[DFT-PBEsol] Ti2NbSn (Ama2), (110) surface, 4.3 Å film: specific surface energy = 1.85 J/m²